Calculations on GeHfO₄ (space group P6₃mc) with GW (G₀W₀@PBE) yield a calculated Eg^dir of 6.926 eV.

With GGA-PBEsol, we obtain for 4H-BaMnO₃ (remark: not the ground state) a magnetic moment of 0.6 μB per atom.

With HSE06, we obtain for o-HfO₂ (space group Pca2₁) a calculated Eg of 6.0 eV. As measured, HfO2 (amorphous) has a band gap of 5.7 eV (electron energy loss spectroscopy).

Calculations on Pb₂HfZrO₆ (space group R3m) (at 3 GPa) with GGA-PBE yield an effective mass of electrons of 0.35 m_e.

With PET-OMat-S (machine-learned potential), we obtain for MnFeCoSn (space group F4̄3m) (-2.25% [110] uniaxial strain, lateral dimensions fixed) a total energy per atom referenced to zero strain of 6.464 meV atom⁻¹ and an axial stress under uniaxial loading (tensile positive) of -7.117 GPa.

Calculations on Co (space group Im-3m) with WC yield a magnetic moment of 1.7 μB per atom. As measured, it has a saturation moment per atom of 1.41 μB (bcc).

Calculations on RuIr₂Co (space group C2/m) ((001) plane strained biaxially by +1.6%, remaining dimensions unchanged) with GGA-PBE yield an average nearest-neighbor distance of 2.672 Å, a smallest first-neighbour distance of iridium of 2.661 Å and a maximum first-shell bond length around iridium of 2.732 Å.

With GGA-PBEsol, we obtain for C15 ScAl₂ an average DOS within approximately ±0.2 eV of the Fermi level of 0.606 states/eV per atom, a direction-averaged ωp of 3.977 eV and a directionally averaged resistivity–mean free path product of 13.88 10⁻¹⁶ Ω m².

Calculations on Ag₃CuAu₂Sn₂ (space group Amm2) with PET-OMat-S (machine-learned potential) yield a polycrystalline shear modulus in the Voigt-Reuss-Hill approximation of 11.31 GPa, a Hill-averaged Young's modulus of 32.47 GPa, a Poisson's ratio (Voigt–Reuss–Hill average) of 0.435, a longitudinal wave velocity of the polycrystalline aggregate of 2.951 km s⁻¹, an aggregate shear-wave velocity VS of 1.001 km s⁻¹ and a θD from the mean sound velocity of 127.7 K.

Calculations on CdCu (space group P4mm) with GGA-PBEsol yield an atomic volume of 15 A^3/atom.

With SevenNet-l3i5 (machine-learned potential), we obtain for InGaAl2P4 (space group P3m1) an atomic volume of 22 A^3/atom.

Calculations on rutile ZnF₂ with HSE06 yield a calculated Eg of 6.1 eV. In the lab, it shows a band gap of 7.0 eV.